When a Mo atom (bonded to 10 Mo at 2.57 to 3.19 Å and 1 Hf at 3.52 Å; in the electrode's outer plane) in a stack of Mo(110)/m-HfO2(010)/Mo(110) stack with 5.6 extra O atoms per nm² is calculated with r2SCAN ΔSCF (remark: atoms' shifts narrowly missed their lab check; one small model of the interface), the Mo 3d5/2 XPS peak position in binding energy (EF = 0, calibrated to one measured peak) is 227.77 eV and the relative Mo 3d binding energy (mean line inside the electrode set to zero) is -0.37 eV.